First-principles data

[HSE06 on r2SCAN+rVV10 geometries] Hf0.5Zr0.5O2 in the tetragonal P42/nmc phase, ε_xx = ε_yy = +1% referred to the polar phase's (111) plane, this phase's own lowest-energy orientation, one SQS realization, Hf16Zr16O64 (remark: not checked against measurements): calculated VBM–CBM gap = 5.93 eV
[HSE06 on r2SCAN+rVV10 geometries] wz-GaN with Sc on 16.7% of all cation sites, ordered into alternate cation layers along c, unstressed, Ga40Sc8N48 simulation cell, collective (uniform) polarization switching through a layered hexagonal intermediate structure: calculated VBM–CBM gap (at the transition state) = 2.45 eV
[LDA] perovskite-phase LaScO3, pseudomorphic (001) layer, equibiaxial strain +1%, crystal symmetry P21/m (remark: not checked against measurements): calculated VBM–CBM gap = 3.87 eV
[DD-PBE0 on r2SCAN+rVV10 geometries] perovskite SrHfO3 with 1 Y for Hf and 1 interstitial H in 8 formula units, lowest arrangement found, stress-free, space group P1 (remark: not checked against measurements): calculated VBM–CBM gap = 6.19 eV
[r2SCAN+rVV10] wurtzite AlN alloyed with In at 16.7% of the cation sites, (0001) film, ε_xx = ε_yy = +1%, single SQS cell (Al40In8N48) (remark: the same calculation in HSE06 missed its lab check): calculated VBM–CBM gap (counting any defect levels) = 3.28 eV
[rev-vdW-DF2 with spin-orbit coupling] antiparallel-stacked ZrSe2 bilayer in the AbC AcB configuration, under a normal load of 1 GPa, stacking sequence read from the bottom, uppercase = anion (remark: not checked against measurements): calculated VBM–CBM gap = 0.17 eV
[HSE06 on r2SCAN+rVV10 geometries] perovskite CaTiO3 with 1 Y for Ti and 1 Nb for Ti in 8 formula units, lowest arrangement found, stress-free, space group P1 (remark: not checked against measurements): calculated VBM–CBM gap = 3.92 eV
[HSE06 on r2SCAN+rVV10 geometries] monoclinic P21/c HfO2 with 6.25% cation-site Gd doping and 1.56% of O sites vacant for charge compensation, ε_xx = ε_yy = +1% referred to the polar phase's (001) plane, this phase's own lowest-energy orientation, one SQS realization, Hf30Gd2O63 (remark: not checked against measurements; 4f levels left out): calculated VBM–CBM gap (counting any defect levels) = 5.47 eV
[HSE06 on r2SCAN+rVV10 geometries] tetragonal (P42/nmc) phase of HfO2 with cation-site Y on 3.12% of cation sites and anion-site F on 1.56% of anion sites, 0 GPa, Hf31YO63F quasirandom supercell, single configuration (remark: not checked against measurements): calculated VBM–CBM gap (counting any defect levels) = 6.32 eV
[HSE] polar orthorhombic (Pca21) ZrO2 with La on 3.12% of the cation sites and Ta on 3.12% of the cation sites, 0 GPa, Zr30LaTaO64 quasirandom supercell, single configuration (remark: not checked against measurements): calculated VBM–CBM gap (counting any defect levels) = 5.30 eV
[HSE06 on r2SCAN+rVV10 geometries] Pca2₁ HfO2 with 6.25% Sr on cation sites and compensating vacancies on 3.12% of O sites, dopants filling adjacent cation planes perpendicular to the b axis in turn, Hf30Sr2O62 cell at its equilibrium lattice parameters (remark: not checked against measurements): calculated VBM–CBM gap (counting any defect levels) = 4.99 eV
[DD-PBE0 on r2SCAN+rVV10 geometries] periodically repeated stack of (001)-oriented TiO2 and HfO2 layers on a common anatase lattice, bilayer period of 3 + 1 cation planes, mechanically free, symmetry C2 (remark: not checked against measurements; its symmetry isn't settled): calculated VBM–CBM gap = 3.69 eV